gas-phase reaction Ru(C2H5)Cp(CO) + Si(OH)3(Si(OH)3) → Ru(Si(OH)3)2(C2H5)Cp(CO), second reactant: a molecular model of an oxygen vacancy, which is an Si-Si bond; surface modeled: silica / r²SCAN-D4//ωB97X-D3(BJ) (remark: not checked against measurements) / reaction enthalpy ΔHr (298 K): -161.5 kJ/mol
the reaction H2* → 2 H* on Mo(110) precovered with 2.7 N(CH3)2 per nm², 1.12 nm² cell / RPBE//rev-vdW-DF2 (remark: not checked against measurements; an adsorbed state may be short-lived) / surface reaction energy ΔE, each adsorbate in its own cell: -1.08 eV
TiN(111) covered by 2/3 ML O + 1/3 ML OH, both on the N sites that continue the bulk lattice, F atom (bonded to Ti of the surface; accepting an H bond from O) of reacted ClF3 (split into Cl (on Ti), 2 × F (on Ti) and HF (with H from the slab, with no bond to the surface)), adsorbed at a surface density of 1.08 × 10¹⁴ per cm² / PBEsol ΔSCF on r²SCAN+rVV10 geometries (remark: its lab check passed, but had no case like this; an idealized termination; other products may be lower) / F 1s XPS peak position on a Fermi-referenced binding-energy scale calibrated with one measured line: 684.51 eV
Hf2CuGe4 in Cmcm, structure optimized with r2SCAN, axes chosen so that b > a > c / LAK + Boltzmann transport with a constant mean free path (remark: not checked against measurements) / transverse ordinary magnetoresistance Δρ/ρ0 (three-axis mean, B × mean free path = 100 T·nm): 3.9 % / transverse ordinary magnetoresistance Δρ/ρ0 (three-axis mean, B × mean free path = 1000 T·nm): 86 % / longitudinal orbital magnetoresistance Δρ/ρ at Bℓ = 100 T nm, averaged over three axes: 2.0 % / longitudinal orbital magnetoresistance Δρ/ρ at Bℓ = 1000 T nm, averaged over three axes: 25 %
GaP (gallium phosphide), hydrogen interstitial defect, charge +1, atom: Ga with 1 H at 1.89 Å and 3 P at 2.30 Å, 1.9 Å from the defect / HSE06 ΔSCF on r²SCAN geometries (remark: such values missed their lab check, which had only other elements) / binding-energy shift of the Ga 2p photoemission peak from its position in the defect-free material: 1.00 eV
Ti_3/TiC(100) (clean surface), lowest-energy isomer identified, without surface reaction / PBEsol (remark: the same calculation in r2SCAN+rVV10 missed its lab check) / per-atom dissociation energy of the supported cluster into isolated adatoms: 0.51 eV / energy cost of splitting off one atom as an isolated adatom: 0.98 eV / E_f/atom, referenced to the bulk metal: 0.77 eV / per-atom atomisation energy of the adsorbed cluster into gas-phase atoms, leaving the clean slab: 5.06 eV
a-SiO2 surface, OH coverage 4.1 nm⁻², reaction O-H* + Si2Cl6 → O-Si(SiCl3)Cl2* + HCl (first ligand exchange; SiCl3 = trichlorosilyl), 1.45 nm² surface cell / transition-state theory on r²SCAN+rVV10 (remark: this method missed its lab check on barriers; one patch of a glass that a learned potential made) / common logarithm of the rate constant in s⁻¹ for the adsorbed reactant to cross the barrier at 300 °C: 4.1 / common logarithm of the rate constant in s⁻¹ for the adsorbed reactant to cross the barrier at 400 °C: 5.2
Al(CH3CH(CH2)CH3)(Me-amd) adsorbed on Al/Sc-terminated Al3Sc(111), Me-amd: N,N'-dimethylacetamidinate / rev-vdW-DF2 / longest C-N bond length in the adsorbate: 1.47 Å
hcp Ti (20-23)[1-210] symmetric tilt grain boundary / r2SCAN (remark: not checked against measurements; r2SCAN puts another bulk phase lower) / separation energy: 3.26 J m⁻²
Au (gold) in Fm-3m, free-standing 1.75 nm thick (110) film, 12-layer slab / RPBE on rescaled r²SCAN geometries (remark: this method missed its lab check on elements' work functions) / work function: 4.82 eV
reaction Ti(CH3)2Cp2* → Ti(CH3)Cp2* + CH3* on Si-terminated C54-TiSi2(111) / rev-vdW-DF2 (remark: the barrier may be too low, as DFT didn't follow the whole path) / dTS(Ti-C), breaking bond: 2.84 Å / TS imaginary mode frequency with a frozen slab (absolute value): 70 cm⁻¹ / Bader charge on the adsorbate in the transition state (net): -0.33 e / ZPE correction to the forward barrier: 0.00 eV
P42/nmc-phase Hf0.5Zr0.5O2 whose cation sites are 6.25% Ga and whose O sites are 1.56% vacant, the vacancies compensating the dopant, εxx = εyy = -3% referred to the polar phase's (001) plane, this phase's own lowest-energy orientation, one SQS realization, Hf15Zr15Ga2O63 / r2SCAN (remark: the same calculation in r2SCAN+rVV10 missed its lab check; the tetragonal cell has distorted in this method) / energy relative to the polar orthorhombic Pca2_1 film: -18.4 meV per formula unit
[In(C2H3N3)(OH)(H2O)4]²⁺(aq), octahedral, singlet, ligand bound by 1 ring N, protonated at ring N; ligand, in any protonation state: 1,2,3-triazole / B3LYP-D4/C-PCM with 12 explicit outer waters / average In–N bond distance to the ligand ring: 2.252 Å / average In–O distance to the hydroxo ligands: 2.097 Å / ⟨r(In–OH2)⟩: 2.225 Å / H-bond count with outer waters (solute as donor): 10 / number of hydrogen bonds accepted from outer-sphere water molecules: 4
Σ29 (423)[11-2] symmetric tilt grain boundary in fcc Ag / r2SCAN (remark: this method missed its lab check) / specific grain boundary energy: 0.535 J m⁻² / area-normalized excess volume: 0.34 Å
wurtzite Al0.75Sc0.25N alloyed with Mg and Si at 4.17% and 4.17% of the cation sites, respectively, unstressed single-domain crystal, disorder represented by a single Al32Sc12Si2Mg2N48 quasirandom cell / r²SCAN+rVV10 (remark: not checked against measurements) / piezoelectric tensor element e33: 2.26 C/m2 / piezoelectric tensor element e31: -0.71 C/m2 / piezoelectric tensor element e15: -0.28 C/m2 / effective piezoelectric stress coefficient e31,f of a clamped film: -1.90 C/m2
InGaZnO4 (IGZO) in P2/m, platinum incorporated on the gallium sublattice, ordered cations, spin moment of 1 μB in the +2 charge state and 0 μB in the +1 charge state / r2SCAN (remark: one charge would lose its carrier to a band) / mass-weighted displacement ΔQ between charge states +2 and +1: 2.71 amu^½ Å / largest atomic displacement between the +2 and +1 charge states: 0.12 Å